{"compound": "diffusion of the interstitial N along the Σ3 (111)[1-10] symmetric tilt grain boundary in CsCl-type RuAl", "method": "r²SCAN", "remark": "not checked against measurements", "segregation energy from the same defect in bulk RuAl (negative if bound) [eV]": 0.25}